Calculated properties

When an O atom (bonded to 1 In and 2 Zn at 1.94 to 2.06 Å) in amorphous InGaZnO4 of low density (5.24 g/cm³) (defect-free, quenched sample 4) is calculated with LAK on r2SCAN geometries (remark: such values missed their lab check; a learned potential made the glass), the oxygen-17 quadrupolar coupling C_Q is 4.87 MHz.

We ran r2SCAN+rVV10 on (diisopropylamino)silane adsorbed on a full inhibitor layer of aniline (bound by aniline → C6H6N* + ½ H2; 5.4 per nm²), less one molecule per cell, on bare (111) face of copper (1.48 nm² cell) and found that its closest-contact distance r$_{min}$ from adsorbate H to inhibitor H is 2.11 Å, its elevation of the precursor's Si above the highest non-hydrogen atom of the undisturbed layer is 5.6 Å and its adsorbate net charge from Bader analysis is -0.01 e.